Calculated properties

When AuCuSn3(110) surface (P-1) (7.6 Å thin film) is calculated with HSEsol, the density of states within about 0.2 eV of the Fermi energy is 0.297 states/eV per atom.
We ran DFT-PBEsol on the (10-10) surface of ScAu5 (P-62m) (13.0 Å film) and found that its density of states within about 0.2 eV of the Fermi energy is 0.480 states/eV per atom.
When ScPdIn2(001) surface (Cmcm) (3.6 Å thin film) is calculated with r2SCAN+D3(BJ)-ATM, the density of states within about 0.2 eV of the Fermi energy is 1.320 states/eV per atom.
When the (010) surface of TaV5C6 (C2/m) (13.3 Å film) is calculated with DFT (r2SCAN), the density of states within about 0.2 eV of the Fermi energy is 0.512 states/eV per atom.
When a (001) film of Nb2Cu (about 9 Å thick, with Cr for the outermost Nb) is calculated with hybrid DFT (HSE06), the density of states within about 0.2 eV of the Fermi energy is 0.469 states/eV per atom, the spin polarization near EF is 20.36 % and the largest local magnetic moment (spin contribution) is 3.368 μB.
When fcc NpH2 is calculated with rVV10 (remark: not the ground state), the density of states within about 0.2 eV of the Fermi energy is 0.961 states/eV per atom, the average Fermi velocity is 1.727 10⁵ m/s, the spin polarization near EF is 60.52 % and the largest local magnetic moment (spin contribution) is 2.886 μB.
We ran HISS on the (11-20) surface of Ag3Al (P-6m2) (8.7 Å film) and found that its density of states within about 0.2 eV of the Fermi energy is 0.276 states/eV per atom.
When CaTaN2(10-10) surface (R-3m) (4.5 Å thin film) is calculated with r2SCAN+SOC, the density of states within about 0.2 eV of the Fermi energy is 0.349 states/eV per atom.
We ran r2SCAN+SOC on Ti5AlPb2(101) surface (I4/mcm) (11.6 Å thin film) and found that its density of states within about 0.2 eV of the Fermi energy is 1.147 states/eV per atom.
When a (110) film of Sr3MgIn2 (approximately 9 Å thick, with Cd on the outermost In sites) is calculated with DFT (r2SCAN) (remark: doubtful), the density of states within about 0.2 eV of the Fermi energy is 0.834 states/eV per atom.
We ran DFT (r2SCAN) on a sheet of SnMoSe4 (Cm) (2 layers thick) and found that its density of states within about 0.2 eV of the Fermi energy is 0.363 states/eV per atom.
When Nb8Au(100) surface (I4/mmm) (14.5 Å thin film) is calculated with DFT-PBEsol, the density of states within about 0.2 eV of the Fermi energy is 1.115 states/eV per atom.
When InBi2Te4 (R-3m) is calculated with rVV10, the density of states within about 0.2 eV of the Fermi energy is 0.523 states/eV per atom.
When In2Te(0001) surface (P-3m1) (16.6 Å thin film) is calculated with DFT (LDA), the density of states within about 0.2 eV of the Fermi energy is 0.368 states/eV per atom.
When Co4ZnGa3(11-20) surface (R-3m) (10.0 Å thin film) is calculated with hybrid DFT (HSE06) (remark: doubtful: the cells may be in different spin or electronic states, so their differences needn't come from the stated change), the density of states within about 0.2 eV of the Fermi energy is 0.304 states/eV per atom.
When Ta2Co (I4/mcm) is calculated with SG4, the density of states within about 0.2 eV of the Fermi energy is 0.854 states/eV per atom.
We ran OFR2 on La5YAg4 (P4/mmm) and found that its density of states within about 0.2 eV of the Fermi energy is 1.150 states/eV per atom.
When Mg3Zr2 (R-3m) is calculated with v2-sregTM, the density of states within about 0.2 eV of the Fermi energy is 0.692 states/eV per atom.
We ran DFT (r2SCAN) on a (110) film of IrCoAl2 (approximately 10 Å thick, with Si on the outermost Al sites) and found that its density of states within about 0.2 eV of the Fermi energy is 0.374 states/eV per atom.
When Co2Ni3 (I4/mmm) is calculated with DFT-PBEsol, the density of states within about 0.2 eV of the Fermi energy is 1.022 states/eV per atom, the spin polarization near EF is -69.52 %, the G_VRH is 122.7 GPa, the isotropic Young's modulus in the Voigt–Reuss–Hill (VRH) scheme is 313.9 GPa, the elastic stiffness c11 is 449.6 GPa and the elastic stiffness c12 is 86.79 GPa. In experiments on Co0.4Ni0.6 (alloy, Fm-3m), the Young's modulus is 199.07 GPa (film, electrodeposited).
When Ni4Zn(10-11) surface (R-3m) (4.3 Å thin film) is calculated with DFT-PBEsol, the density of states within about 0.2 eV of the Fermi energy is 1.662 states/eV per atom, the spin polarization near EF is -69.36 % and the largest local magnetic moment (spin contribution) is 0.781 μB.
When a (001) film of Ti2Nb (about 13 Å thick, with Zr for the outermost Ti) is calculated with DFT (LDA), the density of states within about 0.2 eV of the Fermi energy is 1.371 states/eV per atom.
When Cr3C2(110) surface (Cmcm) (10.7 Å thin film) is calculated with TM, the density of states within about 0.2 eV of the Fermi energy is 0.840 states/eV per atom.
We ran DFT-PBEsol on a (10-11) film of Co2PdNi2 (about 9 Å thick (on the ordered crystal's own axes), with Pt for the outermost Pd) and found that its density of states within about 0.2 eV of the Fermi energy is 1.305 states/eV per atom, its spin polarization near EF is -66.06 % and its largest local magnetic moment (spin contribution) is 1.906 μB.